First-principles data

- ZrMo₂SnS₈ (P2/m, #10), at a pressure of 4 GPa: LDA density of states within about 0.4 eV of the Fermi level 0.339 states/eV per atom